We ran r2SCAN on KBaLaScInN4 (P4/nmm) (remark: the magnetic order is undecided) and found that its magnetic moment per atom is 0.04 Bohr magnetons per atom.